Computed values

Crystal, Theory, Result
"Pbam red lead (100)/Fm3̄m strontium fluoride (110), coincidence cell 3", r2SCAN+rVV10 with HSE06 band edges, VBO (Pb₃O₄ − SrF₂) 3.86 eV; CBO (Pb₃O₄ − SrF₂) -3.47 eV
I4/mmm Ba₄Sb₂O(001)/P4̄2₁m barium tritelluride (001), r2SCAN+rVV10 with HSE06 band edges, VBO (Ba₄Sb₂O − BaTe₃) 1.74 eV; CBO (Ba₄Sb₂O − BaTe₃) 1.32 eV
"P-4m2 AlInAs2(100) [zincblende (110)] on P63/mmc K3Bi(10-10), fit 2", r2SCAN+rVV10 with HSE06 band edges, VBO (AlInAs₂ − K₃Bi) -1.19 eV; CBO (AlInAs₂ − K₃Bi) 0.0336 eV
F4̄3m gallium antimonide (111)A/R3̄c alumina(0001), r2SCAN+rVV10 with HSE06 band edges, VBO (GaSb − Al₂O₃) 4.82 eV; CBO (GaSb − Al₂O₃) -2.76 eV
R3̄ calcium stannate (011̄2)/4H silicon carbide (0001)A, r2SCAN+rVV10 with HSE06 band edges, VBO (CaSnO₃ − SiC) -2.58 eV; CBO (CaSnO₃ − SiC) -0.921 eV
I-42d ZnSnAs2(101) on Fm-3m Li2O(111), r2SCAN+rVV10 with HSE06 band edges, VBO (ZnSnAs₂ − Li₂O) 1.53 eV; CBO (ZnSnAs₂ − Li₂O) -4.49 eV
Pbcn AlTaO4(010) on P213 RuSi(110), r2SCAN+rVV10 with HSE06 band edges, VBO (AlTaO₄ − RuSi) -4.17 eV; CBO (AlTaO₄ − RuSi) 0.118 eV
I4̄2d cadmium tin arsenide (110)/P3₂21 silica(011̄1), r2SCAN+rVV10 with HSE06 band edges, VBO (CdSnAs₂ − SiO₂) 3.90 eV; CBO (CdSnAs₂ − SiO₂) -3.77 eV